AgSb₂Br₁₂ (space group P-1, no. 2), (001) plane strained biaxially by +1.2% by r²SCAN+D3(BJ) → cell volume per atom 31.0 A^3/atom